DFT results

- tetragonal LuRh4B4 [P4_2/nmc]: r2SCAN C_abs/V of a small sphere in water (400–700 nm) 14 μm²/μm³, C_abs/V of a small sphere in water (700–1350 nm) 5.2 μm²/μm³
- TiRh4Ir [Cmmm]: r2SCAN C_abs/V of a small sphere in water (400–700 nm) 7.3 μm²/μm³, C_abs/V of a small sphere in water (700–1350 nm) 2.3 μm²/μm³